First-principles data

## orthorhombic La2MgZnTe5 (Cmc21, orthorhombic), zinc-site lithium (Li_Zn)
r²SCAN+rVV10 with HSE06 band edges results
transition level above valence band (0/-1): 0.02 eV
transition level below conduction band (0/-1): 1.36 eV

## tetragonal CuAlS2 (copper aluminum disulfide) (P-4m2, tetragonal), vacant copper site (Va_Cu)
HSE06 results
transition level above valence band (0/-1): 0.23 eV
transition level below conduction band (0/-1): 2.53 eV

## Lu5GaS9 (P-1), interstitial Lu
HSE06 results
remark: further charges may be stable
transition level above valence band (+1/0): 2.71 eV
transition level below conduction band (+1/0): 0.05 eV

## beta′-molybdenum trioxide (P21/c, monoclinic), vacant oxygen site (Va_O), Wyck. 4e, frac. coords [0.21, 0.05, 0.5]
HSE06 results
remark: further charges may be stable
transition level above valence band (+2/+1): 2.68 eV
transition level below conduction band (+2/+1): 0.15 eV

## trigonal Ag2GaAlO4 (P-3m1, trigonal), gallium on the silver site (Ga_Ag)
HSE06 results
remark: further charges may be stable
transition level above valence band (+2/+1): 0.95 eV
transition level below conduction band (+2/+1): 1.47 eV
transition level above valence band (+1/0): 1.05 eV
transition level below conduction band (+1/0): 1.37 eV

## tetragonal Ga2TeSe4 (I4/m, tetragonal), selenium-site nitrogen (N_Se)
r²SCAN+rVV10 with HSE06 band edges results
remark: further charges may be stable
transition level above valence band (0/-1): 0.48 eV
transition level below conduction band (0/-1): 1.72 eV

## tetragonal Ba2ScO3F (I4mm, tetragonal), fluorine on the oxygen site (F_O), 2a (0, 0, 0.48)
DD-RSH-CAM results
transition level above valence band (+1/-1): 5.58 eV
transition level below conduction band (+1/-1): 0.92 eV

## monoclinic Sr2(CN2)Cl2 (C2/m, monoclinic), strontium-site cobalt (Co_Sr)
HSE06 results
remark: further charges may be stable
transition level above valence band (+1/0): 0.15 eV
transition level below conduction band (+1/0): 5.32 eV
transition level above valence band (0/-1): 3.51 eV
transition level below conduction band (0/-1): 1.95 eV

## monoclinic BaPt2P3 (P21/c, monoclinic), phosphorus-site germanium (Ge_P), Wyck. 4e, frac. coords [0.28, 0.62, 0.58]
r²SCAN with HSE06 band edges results
remark: further charges may be stable
transition level above valence band (+1/-1): 0.30 eV
transition level below conduction band (+1/-1): 0.17 eV

## RuP3 (P-1), N on P's site, site 2i at 0.16 0.78 0.34
r²SCAN with HSE06 band edges results
transition level above valence band (0/-1): 1.41 eV
transition level below conduction band (0/-1): 0.51 eV

## SrCa(CO3)2 (Pmc21), F on O's site, site 2b at 0.5 0.15 0.88
HSE06 results
transition level above valence band (+1/0): 3.88 eV
transition level below conduction band (+1/0): 2.91 eV
transition level above valence band (0/-1): 3.95 eV
transition level below conduction band (0/-1): 2.84 eV

## 2H-tungsten diselenide, niobium–vacancy defect pair (Nb_W–Va_W)
r2SCAN results
remark: at or just beyond a band edge in HSE06
transition level above valence band (+1/0): -0.23 eV